Calculated properties

We ran DD-PBE0 on HSE06 geometries on the Cr(Ga) defect in monoclinic IGZO [P2/m, No. 10] (Ga and Zn ordered in rows, charge +1, spin 1, about Cs symmetry, nucleus: Zn with 4 O at 1.96 to 2.01 Å, 3.23 Å from the atom with the most spin, mean of 2 alike) (remark: the isotropic part lacks core polarization) and found that its isotropic part of the zinc-67 hyperfine coupling is 2.80 MHz and its ⁶⁷Zn dipolar hyperfine coupling T (A∥ = a_iso + 2T) is 0.21 MHz.
We ran GGA-PBEsol on the band of the rock of CH3 bonded to C (mixed with the C-C stretch of CH3 bonded to C; the higher in wavenumber of 2 such; 2 modes per cell) at the reacting site after the step O-H* + O-Hf(NEtMe)3* → (O)2Hf(NEtMe)2* + HNEtMe (earlier: Hf(NEtMe)4 binds at O-H and loses NEtMe as HNEtMe) on a-SiO₂ surface at a coverage of 4.1 OH/nm² (slab model with a cell area of 1.5 nm²) (remark: not checked against measurements; one small patch, and a learned potential made the glass; the product may have lower forms; rough, from few k-points) and found that its IR intensity per cell summed over both in-plane directions is 4.0 km/mol.